DFT results

Crystal, Symmetry, Method, Result
ordered W0.5Mo0.5Pd2, "P4/mmm, tetragonal", PET-OMAD-S (machine-learned potential), polycrystalline shear modulus in the Voigt-Reuss-Hill approximation 96.70 GPa; isotropic Young's modulus in the Voigt–Reuss–Hill (VRH) scheme 253.2 GPa; stiffness matrix element C11 377.6 GPa; stiffness matrix element C12 118.9 GPa; stiffness matrix element C13 168.6 GPa; stiffness matrix element C33 323.0 GPa
TiZn5, Cmmm, PET-MAD-S 1.6 (machine-learned potential), polycrystalline shear modulus in the Voigt-Reuss-Hill approximation 45.75 GPa; isotropic Young's modulus in the Voigt–Reuss–Hill (VRH) scheme 117.3 GPa; νH 0.282; polycrystalline longitudinal sound velocity 4.588 km s⁻¹; polycrystalline shear wave velocity 2.527 km s⁻¹; Debye temperature (elastic) 344.0 K
Sr2AuAs, "R3m, rhombohedral", MACE-MPA-0 (machine-learned potential), polycrystalline shear modulus in the Voigt-Reuss-Hill approximation 12.54 GPa; isotropic Young's modulus in the Voigt–Reuss–Hill (VRH) scheme 33.48 GPa; energy difference ΔE with respect to the Fm-3m phase 64.80 meV atom⁻¹; νH 0.335; polycrystalline longitudinal sound velocity 3.002 km s⁻¹; polycrystalline shear wave velocity 1.495 km s⁻¹
Cd3PbSn2S6, "Pm, monoclinic", DFT-PBEsol, polycrystalline shear modulus in the Voigt-Reuss-Hill approximation 22.74 GPa; isotropic Young's modulus in the Voigt–Reuss–Hill (VRH) scheme 59.87 GPa; frequency of the highest optical mode at Γ in the computed cell 261.2 cm-1; νH 0.316; polycrystalline longitudinal sound velocity 3.719 km s⁻¹; polycrystalline shear wave velocity 1.928 km s⁻¹